DFT results

- HfNb3Mo2N6 (space group P3m1), Cr substituting for Mo (site 2 of 2), 1 in 8: DFT-PBEsol electronic density of states near the Fermi level (within about 0.4 eV) 0.387 states/eV per atom, electron spin polarization in an energy window around E_F 5.17 %, net spin magnetic moment per cell 1.928 μ_B, maximum atom-resolved spin moment 1.934 μ_B
- orthorhombic Zn₄Hg₃CdTe₈ (space group Pmm2, no. 25), neutral vacancy on the Te sublattice (next to 1 Cd, 2 Hg and 1 Zn), relative to the pure elements, supercell of 32 atoms: r2SCAN+SOC (remark: doubtful: it includes the strain energy of another functional's geometry) formation enthalpy 2.18 eV
- orthorhombic SnZrS₄ (space group Pmn2₁, no. 31), freestanding sheet, N = 2 layers: HSE12s calculated bandgap 1.18 eV
- monoclinic Sn₃Ge₄(001) (space group C2/m, no. 12), 12.8 Å film with H-terminated surfaces: r2SCAN+SOC ionization energy 4.48 eV
- FeNi6 (space group R-3), (10-11) surface, 12.3 Å film: r2SCAN+rVV10 magnetic moment 1.06 μ_B/atom
- Nb3WSi2C6 (space group P3m1), neutral Si vacancy (site 1 of 2), 36-atom cell, from the pure elements: rev-vdW-DF2 (remark: doubtful: it includes the strain energy of another functional's geometry) formation enthalpy 4.06 eV
- tetragonal InPt₆Sc (space group P4/mmm, no. 123): DFT-r2SCAN calculated bandgap 0.00 eV
- Sc7RuN8 (space group P4/mmm), far pair: WC (remark: doubtful: the smearing may have much effect on the result) electron spin polarization in an energy window around E_F -7.62 %, net spin magnetic moment per cell 0.744 μ_B, maximum atom-resolved spin moment 0.269 μ_B
- Cr5Mn, (100) film, about 13 Å thick ({100} on the underlying cubic axes), with Mo for the outermost Cr: HSE12s calculated bandgap 0.00 eV
- hexagonal Sn₃Pd₂IrLa₃(101̄0) (space group P6̄2m, no. 189), 19.6 Å thick film: DFT-HSE06 electronic density of states near the Fermi level (within about 0.2 eV) 0.300 states/eV per atom
- NbNi3 (space group R-3m), (0001) surface, 12.8 Å film: HSE12 work function φ 4.97 eV
- YNi2Cu (space group R-3m): DFT-PBEsol lowest optical-branch frequency at the BZ center (negative for an imaginary mode) 95.06 cm-1